Simulation summary

- monoclinic Hg4CdAs2I4 (space group P2_1, No. 4): r2SCAN electronic part of the relative permittivity (ε_el) 7.06
- monoclinic Na2MgSnS4 (space group P2/m, No. 10): r2SCAN electronic part of the relative permittivity (ε_el) 5.19
- Sc6IrO12 (space group R-3): HSE06, on the structure from r²SCAN electronic part of the relative permittivity (ε_el) 5.24
- cubic Ca3Al2Si3O12 (space group Ia-3d, No. 230): r2SCAN electronic part of the relative permittivity (ε_el) 3.05, wavenumber of the softest optical phonon 153 cm^-1, highest phonon frequency at Γ with the non-analytical term correction 1008 cm^-1, dielectric factor 1/ε∞ − 1/ε0 in the Fröhlich coupling 0.2119
- cubic MgMnCr4O8 (space group F-43m, No. 216): HSE06, on the structure from r²SCAN+U electronic part of the relative permittivity (ε_el) 4.23
- monoclinic Pb2CoWO6 (lead cobalt tungstate) (space group C2/m, No. 12): HSE06, on the structure from r²SCAN+U electronic part of the relative permittivity (ε_el) 6.00
- Ho3GaO6 (space group Cmc21): r²SCANh electronic part of the relative permittivity (ε_el) 3.72, lowest optical phonon frequency at Γ 77 cm^-1, highest phonon frequency at Γ with the non-analytical term correction 704 cm^-1
- orthorhombic Gd3AsO7 (space group Pnma, No. 62): HSE06, on the structure from r²SCAN electronic part of the relative permittivity (ε_el) 4.02
- cubic CaIn2O4 (calcium indium oxide) (space group Fd-3m, No. 227): r2SCAN electronic part of the relative permittivity (ε_el) 3.71, wavenumber of the softest optical phonon 94 cm^-1, highest phonon frequency at Γ with the non-analytical term correction 598 cm^-1, dielectric factor 1/ε∞ − 1/ε0 in the Fröhlich coupling 0.162
- trigonal Cs2HfF6 (caesium hexafluorohafnate) (space group P-3m1, No. 164): r²SCAN0 electronic part of the relative permittivity (ε_el) 2.14, lowest optical phonon frequency at Γ 56 cm^-1, highest phonon frequency at Γ with the non-analytical term correction 595 cm^-1
- NaGaGe2O6 pyroxene: r²SCANh electronic part of the relative permittivity (ε_el) 3.16, lowest optical phonon frequency at Γ 94 cm^-1, highest phonon frequency at Γ with the non-analytical term correction 974 cm^-1
- AgV3O8 (space group P21/m): r2SCAN electronic part of the relative permittivity (ε_el) 6.12, lowest optical phonon frequency at Γ 31 cm^-1, average frequency ω_avg of the polar lattice vibrations 73 cm^-1
- rhombohedral Na2Ta4O11 (space group R-3c, No. 167): r²SCANh electronic part of the relative permittivity (ε_el) 4.50, lowest optical phonon frequency at Γ 59 cm^-1, highest phonon frequency at Γ with the non-analytical term correction 911 cm^-1
- tetragonal Na4SnSe4 (space group P-42_1c, No. 114): r2SCAN electronic part of the relative permittivity (ε_el) 4.45
- orthorhombic Sr2ZnSbP (space group Cmc2_1, No. 36): r2SCAN electronic part of the relative permittivity (ε_el) 8.62, lowest optical phonon frequency at Γ 55 cm^-1, highest phonon frequency at Γ with the non-analytical term correction 329 cm^-1, frequency of the softest polar mode 55 cm^-1, birefringence Δn at zero frequency 0.248
- cubic ZnTe (zinc telluride) (space group F-43m, No. 216): r2SCAN electronic part of the relative permittivity (ε_el) 7.84, lowest optical phonon frequency at Γ 176 cm^-1, highest phonon frequency at Γ with the non-analytical term correction 204 cm^-1, average frequency ω_avg of the polar lattice vibrations 176 cm^-1; vs lab value: electronic permittivity 7.28 (300 K)
- In7Te10 (space group R32): r2SCAN electronic part of the relative permittivity (ε_el) 8.42
- monoclinic TlCr(SO4)2 (space group C2/m, No. 12): HSE06, on the structure from r²SCAN+U electronic part of the relative permittivity (ε_el) 2.94
- trigonal ordered Mg0.5Zn0.5O (space group P3m1, No. 156): B3LYP electronic part of the relative permittivity (ε_el) 3.18, lowest optical phonon frequency at Γ 141 cm^-1, highest phonon frequency at Γ with the non-analytical term correction 659 cm^-1
- orthorhombic CdTi2O5 (space group Cmcm, No. 63): HSE06 electronic part of the relative permittivity (ε_el) 3.48, lowest optical phonon frequency at Γ 77 cm^-1, highest phonon frequency at Γ with the non-analytical term correction 1075 cm^-1
- CaHf(BO3)2 (space group R-3): PBE0 electronic part of the relative permittivity (ε_el) 3.05, lowest optical phonon frequency at Γ 158 cm^-1, highest phonon frequency at Γ with the non-analytical term correction 1420 cm^-1
- monoclinic NiAlTeO6 (space group Pc, No. 7): HSE06, on the structure from r²SCAN+U electronic part of the relative permittivity (ε_el) 5.06
- BeGeP2 (space group I-42d): r²SCANh electronic part of the relative permittivity (ε_el) 9.09, lowest optical phonon frequency at Γ 147 cm^-1, highest phonon frequency at Γ with the non-analytical term correction 622 cm^-1
- hexagonal dilithium peroxide (space group P6_3/mmc, No. 194): r²SCANh electronic part of the relative permittivity (ε_el) 2.73, lowest optical phonon frequency at Γ 137 cm^-1, highest phonon frequency at Γ with the non-analytical term correction 876 cm^-1
- cubic Mg3MnSe4 (space group P-43m, No. 215): HSE06, on the structure from r²SCAN+rVV10 electronic part of the relative permittivity (ε_el) 4.49
- monoclinic Mg2MnNb2O8 (space group C2/c, No. 15): HSE06, on the structure from r²SCAN+U electronic part of the relative permittivity (ε_el) 4.09
- defect chalcopyrite HgIn2Te4: r2SCAN electronic part of the relative permittivity (ε_el) 9.71; vs lab value: HgIn2Te4 (defect stannite, I-42m): electronic permittivity 8.57 (single crystal, in the basal plane, 300 K, infrared reflectivity)
- Ba2YInSe5 (space group Cmc21): r2SCAN electronic part of the relative permittivity (ε_el) 6.10
- GaGeTe (space group R-3m): r2SCAN electronic part of the relative permittivity (ε_el) 9.89, lowest optical phonon frequency at Γ 40 cm^-1, highest phonon frequency at Γ with the non-analytical term correction 294 cm^-1, out-of-plane static relative permittivity ε_r 7.56
- K3Bi2(BO3)3 (space group P21/c): r²SCANh electronic part of the relative permittivity (ε_el) 2.99, lowest optical phonon frequency at Γ 29 cm^-1, highest phonon frequency at Γ with the non-analytical term correction 1369 cm^-1
- tetragonal Ba3Lu2O5Te (space group P4/mmm, No. 123): r2SCAN electronic part of the relative permittivity (ε_el) 4.68, lowest optical phonon frequency at Γ 31 cm^-1, highest phonon frequency at Γ with the non-analytical term correction 746 cm^-1, frequency of the softest polar mode 31 cm^-1, birefringence Δn at zero frequency 1.23
- wurtzite zinc monosulfide (space group P6_3mc, No. 186): HSEsol electronic part of the relative permittivity (ε_el) 5.21, lowest optical phonon frequency at Γ 72 cm^-1, highest phonon frequency at Γ with the non-analytical term correction 354 cm^-1; vs lab value: ZnS (sphalerite, F-43m): electronic permittivity 5.2